Computed values

crystal  symmetry  system  method  remark  result
diffusion of the interstitial N in bulk NiAl  -  -  r²SCAN+rVV10  the same calculation in r2SCAN missed its lab check  migration barrier 0.55 eV
indium monophosphide (InP)  P6$_3$mc  B4 structure, fully relaxed (pure) shear in the (10$\bar{1}$0)[$\bar{1}$2$\bar{1}$0] system  r2SCAN  -  shear modulus (at small strain) 34 GPa
hexagonal boron nitride  -  hydrogen in an interstitial position next to a substitutional magnesium impurity at the boron site, at the measured lattice, charge +1, spin 1/2, about C1 symmetry, nucleus: Mg with 4 N at 1.96 to 2.12 Å and 1 H at 2.12 Å, part of the defect, 2.0 Å from the atom with the most spin  PBEsol on HSE06 geometries  -  quadrupole coupling eQVzz/h of ²⁵Mg -10.4 MHz; net spin on the atom (in its Voronoi cell) 0.004 electrons
monoclinic ZrO2  P21/c  Zn on Zr's site, charge -1, spin 1/2, about C1 symmetry, nucleus: Zr with 7 O at 2.08 to 2.20 Å, 2.08 Å from the atom with the most spin  r²SCAN on HSE06 geometries  this charge is never the stable one; the isotropic part is numerically unsure by about 3 MHz; the isotropic part lacks core polarization; in a test radical the isotropic part was over 25% off the all-electron value  isotropic ⁹¹Zr hyperfine coupling a 12.9 MHz